Crystal; Symmetry; Method; Result
V12FeCo3; Pmmm; r²SCAN; "d_NN(V–V) 2.30 angstrom; V–Co nearest-neighbor distance 2.57 angstrom; V–Fe nearest-neighbor distance 2.58 angstrom"
NpTiCl₆; C2/m; r²SCAN+U+rVV10; "Ti–Cl nearest-neighbor distance 2.44 angstrom; Np–Cl nearest-neighbor distance 2.70 angstrom"
Rb₃Dy₂BiTe₆; C2/m; r²SCAN+rVV10; "Dy–Te nearest-neighbor distance 3.10 angstrom; Bi–Te nearest-neighbor distance 3.15 angstrom; Rb–Te nearest-neighbor distance 3.59 angstrom"
Na₂MoF₅; C2/c; r²SCAN+U; "Mo–F nearest-neighbor distance 2.04 angstrom; Na–F nearest-neighbor distance 2.19 angstrom"
BaSb₂S₄; Cmcm; r²SCAN+rVV10; "Sb–S nearest-neighbor distance 2.62 angstrom; Ba–S nearest-neighbor distance 3.07 angstrom"
Hf6IrN4; Cmcm; r²SCAN; "Hf–N nearest-neighbor distance 2.21 angstrom; Hf–Ir nearest-neighbor distance 2.63 angstrom"
TaNiZn; Pmma; r²SCAN; "Ni–Zn nearest-neighbor distance 2.41 angstrom; d_NN(Zn–Zn) 2.41 angstrom; Ta–Ni nearest-neighbor distance 2.62 angstrom"
NaCuAlF₆; C2/c; r²SCAN+U; "Al–F nearest-neighbor distance 1.79 angstrom; Cu–F nearest-neighbor distance 1.91 angstrom; Na–F nearest-neighbor distance 2.29 angstrom"
C28H20Cl2F10P2Pt; P-1; r²SCAN+rVV10; "C–H nearest-neighbor distance 1.08 angstrom; C–F nearest-neighbor distance 1.33 angstrom; d_NN(C–C) 1.39 angstrom; C–P nearest-neighbor distance 1.80 angstrom; Pt–P nearest-neighbor distance 2.30 angstrom; Pt–Cl nearest-neighbor distance 2.32 angstrom"
NbPdAuZn; P4mm; r²SCAN; "Pd–Zn nearest-neighbor distance 2.63 angstrom; Au–Zn nearest-neighbor distance 2.76 angstrom; Nb–Pd nearest-neighbor distance 2.84 angstrom"
Rb₃NaIrO₆; R3̄c; r²SCAN; "Ir–O nearest-neighbor distance 1.88 angstrom; Na–O nearest-neighbor distance 2.40 angstrom; Rb–O nearest-neighbor distance 2.83 angstrom"
NbPd₄Cu₂; P1; r²SCAN; "d_NN(Cu–Cu) 2.55 angstrom; Pd–Cu nearest-neighbor distance 2.62 angstrom; Nb–Pd nearest-neighbor distance 2.64 angstrom; d_NN(Pd–Pd) 2.66 angstrom"
Na₂HgF₄; I4₁/amd; r²SCAN; "Hg–F nearest-neighbor distance 2.25 angstrom; Na–F nearest-neighbor distance 2.26 angstrom"
SbOCl; C2/m; r²SCAN+rVV10; "Sb–O nearest-neighbor distance 2.00 angstrom; Sb–Cl nearest-neighbor distance 2.43 angstrom"
Ti₃Ni₁₂Si; P4/mmm; r²SCAN; "d_NN(Ni–Ni) 2.44 angstrom; Ni–Si nearest-neighbor distance 2.44 angstrom; Ti–Ni nearest-neighbor distance 2.51 angstrom"
SrCaPb2Cl8; P2/m; r²SCAN+rVV10; "Ca–Cl nearest-neighbor distance 2.74 angstrom; Sr–Cl nearest-neighbor distance 2.87 angstrom; Pb–Cl nearest-neighbor distance 2.89 angstrom"
Cs₃ThF₇; Cm; r²SCAN; "Th–F nearest-neighbor distance 2.29 angstrom; Cs–F nearest-neighbor distance 2.93 angstrom"
Cs₂NpSe₂Br₂; I4/mmm; r²SCAN+rVV10; "Np–Se nearest-neighbor distance 2.75 angstrom; Np–Br nearest-neighbor distance 2.89 angstrom; Cs–Br nearest-neighbor distance 3.62 angstrom"
LaNi₂B; P6₂22; r²SCAN; "Ni–B nearest-neighbor distance 2.07 angstrom; La–Ni nearest-neighbor distance 2.81 angstrom"
Rb₂Zn₃AcF₁₂; R3̄m; r²SCAN; "Zn–F nearest-neighbor distance 1.93 angstrom; Ac–F nearest-neighbor distance 2.56 angstrom; Rb–F nearest-neighbor distance 2.70 angstrom"
Sc₂PtSb; Amm2; r²SCAN; "Sc–Pt nearest-neighbor distance 2.63 angstrom; Pt–Sb nearest-neighbor distance 2.81 angstrom"
Mg₄Cu; I4/m; r²SCAN; Mg–Cu nearest-neighbor distance 2.72 angstrom
CsTlOsCl6; C2; r²SCAN+rVV10; "Os–Cl nearest-neighbor distance 2.33 angstrom; Tl–Cl nearest-neighbor distance 3.06 angstrom; Cs–Cl nearest-neighbor distance 3.37 angstrom"
K₃Mg₂H₇; I4/mmm; r²SCAN; "Mg–H nearest-neighbor distance 1.99 angstrom; K–H nearest-neighbor distance 2.79 angstrom"